First-principles data

HSE06 predicts that Ti in place of Al in the a-Al$_2$O$_3$ stack between Mo(110) electrodes, with an added 6.2 O/nm² (9.4 Å from the electrode's outer plane at interface 2, in the amorphous Al2O3, at a site bonded to 4 O, 8.9×10¹³ per cm²) (remark: one site in one model; a hybrid's energy for a metal is a doubtful reference; not checked against measurements) has a formation energy at the electrode's Fermi level (against hcp Ti and fcc Al) of 0.66 eV.
PBEsol gives Mg on Hf's site in a stack of monoclinic HfO$_2$(010) between TiN(001) electrodes with 7.5 more O per nm² (3.1 Å from the electrode's outer plane at interface 1, in the monoclinic HfO2, at a site bonded to 7 O, 9.4×10¹³ per cm²) (remark: one site in one model; includes a wider rearrangement of the stack; not checked against measurements) a formation energy at the electrode's Fermi level (against hcp Mg and hcp Hf) of 3.38 eV.
r2SCAN predicts that F on O's site in a stack of amorphous HfO2 and amorphous SiO2 between TiN(001) electrodes with 1.7 more O per nm² (9.0 Å from the electrode's outer plane at interface 2 (with the amorphous SiO2) and 1.8 Å from the boundary between the oxides, in the amorphous SiO2, at a site bonded to 2 Si, 8.6×10¹³ per cm²) (remark: one site in one model; includes a wider rearrangement of the stack; a lone defect's would differ; not checked against measurements) has a formation energy at the electrode's Fermi level (against F2 molecules and O2 molecules) of 1.53 eV.
HSE06 gives interstitial O in a stack of monoclinic HfO2(010) between Mo(110) electrodes (3.5 Å from the electrode's outer plane at interface 1, in the monoclinic HfO2, 9.4×10¹³ per cm²) (remark: one site in one model; the defect moves or rebonds away from this site; only one void was searched; not checked against measurements) a formation energy at the electrode's Fermi level (against O2 molecules) of -4.42 eV.
PBEsol gives Al in place of N in the a-ZrO$_2$ stack between TiN(001) electrodes, with an added 5.2 O/nm² (1.8 Å from the electrode's outer plane at interface 1, at a site bonded to 5 Ti, 8.6×10¹³ per cm²) (remark: one site in one model; the defect moves or rebonds away from this site; includes another atom's leaving its site; includes a wider rearrangement of the stack; not checked against measurements) a formation energy at the electrode's Fermi level (against fcc Al and N2 molecules) of -1.80 eV.
r2SCAN predicts that a Ti vacancy in a stack of amorphous Ta2O5 between TiN(001) electrodes with 5.2 more O per nm² (in the electrode's outer plane at interface 1, at a site bonded to 5 N + 1 O, 8.6×10¹³ per cm²) (remark: one site in one model; not checked against measurements) has a formation energy at the electrode's Fermi level (against hcp Ti) of 4.41 eV.